Calculated properties

formula & symmetry & system & method & computed band gap [eV] \\
\hline
ZrTiSi2 & P21/m & (100) surface, 5.1 Å film & PBE & 0.0 \\